DFT results

- MgCdTeS (Pm, no. 6): PET-MAD-S 1.6 (machine-learned potential) E$_{mix}$ (ref. MgCdTe$_{2}$ and MgCdS$_{2}$, both Pm) 15.49 meV/atom